Simulation summary

formula  case  method  remark  result
(CH3)3CNH2* → CH3C(CH2)(CH3)NH2* + H* step on an Ir(111) slab with 2.5 Me-amd per nm² already adsorbed  1.61 nm² cell, Me-amd: N,N'-dimethylacetamidinate  harmonic transition-state theory on RPBE//rev-vdW-DF2  may be too fast, as any rise to the separated fragments isn't counted; the reactant is unbound in this method, so this means little  log10 of the rate constant of the forward reaction in s⁻¹ at 200 °C 3.1; log10 of the rate constant of the forward reaction in s⁻¹ at 300 °C 4.8; log10 of the rate constant of the forward reaction in s⁻¹ at 400 °C 5.9
the reaction PF2* → PF* + F* on Al-terminated NiAl(100)  -  harmonic transition-state theory on r²SCAN+rVV10//rev-vdW-DF2  the same calculation in rev-vdW-DF2 missed its lab check on barriers; an adsorbate has partly split; further bonds break past the saddle  log10 of the rate constant of the forward reaction in s⁻¹ at 200 °C 12.5; log10 of the rate constant of the forward reaction in s⁻¹ at 300 °C 12.6; log10 of the rate constant of the forward reaction in s⁻¹ at 400 °C 12.7
the reaction CHCCHO* → CHCCH* + O* on Rh(100)  -  harmonic transition-state theory on r²SCAN+rVV10//rev-vdW-DF2  the same calculation in rev-vdW-DF2 missed its lab check on barriers  log10 of the rate constant of the forward reaction in s⁻¹ at 200 °C 0.3; log10 of the rate constant of the forward reaction in s⁻¹ at 300 °C 2.6; log10 of the rate constant of the forward reaction in s⁻¹ at 400 °C 4.2; log10 of the site-normalized backward rate constant in s⁻¹ at unit coverages, 300 °C 2.4; log10 of the reactive sticking coefficient at 300 °C 0.0
the reaction Mo(CH2CHCH2)Cp(CO)2* → Mo(CH2CHCH2)Cp(CO)* + CO* on Mo(321) precovered with 1.8 CH2CHCH2 per nm²  1.67 nm² cell  harmonic transition-state theory on rev-vdW-DF2  this method missed its lab check on clean surfaces' barriers; the layer rearranges into a higher form than its reference, and a lower one may exist; an adsorbate's ring lies on the surface, and has nearly left its metal; the search may have missed a lower arrangement of the layer; may be too fast, as any rise to the separated fragments isn't counted  log10 of the rate constant of the forward reaction in s⁻¹ at 200 °C 8.7; log10 of the rate constant of the forward reaction in s⁻¹ at 300 °C 9.5; log10 of the rate constant of the forward reaction in s⁻¹ at 400 °C 10.0
the reaction Ru(cyclo[C(CH2CH2)CHCHCHCH])(EtCp)* → Ru(EtCp)* + cyclo[C(CH2CH2)CHCHCHCH]* on Ru(10-11)  -  harmonic transition-state theory on RPBE//rev-vdW-DF2  an adsorbate's ring lies on the surface, and has nearly left its metal  log10 of the rate constant of the forward reaction in s⁻¹ at 200 °C 10.7; log10 of the rate constant of the forward reaction in s⁻¹ at 300 °C 11.1; log10 of the rate constant of the forward reaction in s⁻¹ at 400 °C 11.4
CH3CH2CH2CH* → CH3CH2CH2C* + H* on the Si/Ti-terminated C54-TiSi2(131) surface (lattice parameters a < b < c)  -  harmonic transition-state theory on r²SCAN+rVV10//rev-vdW-DF2  the same calculation in rev-vdW-DF2 missed its lab check on barriers  log10 of the rate constant of the forward reaction in s⁻¹ at 200 °C 5.0; log10 of the rate constant of the forward reaction in s⁻¹ at 300 °C 6.5; log10 of the rate constant of the forward reaction in s⁻¹ at 400 °C 7.5; log10 of the site-normalized backward rate constant in s⁻¹ at unit coverages, 300 °C 7.6
H elimination from adsorbed RuH2(PF3)4 to adsorbed RuH(PF3)4 on Al-terminated RuAl(100) already carrying 13.6 H/nm²  supercell area of 1.61 nm²  harmonic transition-state theory on optB88-vdW//rev-vdW-DF2  the same calculation in rev-vdW-DF2 missed its lab check on clean surfaces' barriers; an adsorbed state may be short-lived; it may split as it lands; only an estimate, as no saddle converged; may be too fast, as any rise to the separated fragments isn't counted  log10 of the rate constant of the forward reaction in s⁻¹ at 200 °C 12.9; log10 of the rate constant of the forward reaction in s⁻¹ at 300 °C 12.8; log10 of the rate constant of the forward reaction in s⁻¹ at 400 °C 12.8
the reaction Al(C2H5)2Cl* → Al(C2H5)2* + Cl* on Al/Cu-terminated θ-CuAl2(101)  -  harmonic transition-state theory on RPBE//rev-vdW-DF2  -  log10 of the rate constant of the forward reaction in s⁻¹ at 200 °C 11.4; log10 of the rate constant of the forward reaction in s⁻¹ at 300 °C 11.6; log10 of the rate constant of the forward reaction in s⁻¹ at 400 °C 11.8; log10 of the site-normalized backward rate constant in s⁻¹ at unit coverages, 300 °C 11.6; log10 of the reactive sticking coefficient at 300 °C -2.6